DFT results

With HSE, we obtain for a (100) slab of AgBaF5 (space group P-1, No. 2) (8.3 Å film) an electron affinity χ of 5.15 eV. With MS-PBEl, we obtain for a (11-20) slab of SrHOBr (space group P63mc, No. 186) (6.2 Å film) an electron affinity χ of 1.30 eV. With HSE06@PBE, we obtain for the (11-20) surface of MgHgBeS3 (space group P3m1) (5.8 Å film) an electron affinity χ of 3.41 eV. Calculations on a (100) slab of K2CsAsO4 (space group I-42m, No. 121) (15.9 Å film) with HSE yield an electron affinity χ of 1.66 eV. Calculations on a sheet of Hf2TiS5Se with HSE yield an electron affinity χ of 5.24 eV. Calculations on a (001) slab of SnCdGe2O6 (space group C2/c, No. 15) (10.5 Å film) with HISS yield an electron affinity χ of 3.36 eV. Calculations on a (100) slab of Ca2AsH (space group P4/nmm, No. 129) (6.5 Å film) with LDA yield an electron affinity χ of 2.22 eV. Calculations on a (100) slab of Al6PAs5 (space group C2, No. 5) (17.9 Å film) with r²SCAN yield an electron affinity χ of 4.32 eV.